Computed values

r2SCAN+rVV10 predicts that the reaction SiH3CH3(g) → SiH3* + CH3* (dissociative adsorption) at the two atoms of one dimer (bare Ge and bare Ge) on Cl-terminated Ge(001)-(2×1) except at the reaction site (2.56 nm² surface cell) has a Si-Ge distance at the transition state (a bond that the reaction forms) of 2.70 Å, a C-Ge distance at the transition state (a bond that the reaction forms) of 2.16 Å, a Si-C distance at the transition state (a bond that the reaction breaks) of 2.17 Å and a lower bound on the transition state's imaginary frequency of 247 cm-1.